First-principles data

Sc2GaN3 (space group P-3m1), -2.25% biaxial strain parallel to (0001) by vdW-DF-C09 -> V/N 10.3 Å³/atom
ordered AlSe0.5S0.5 (space group P3m1) by PET-MAD-S 1.6+D3(BJ) (machine-learned potential) -> V/N 23.3 Å³/atom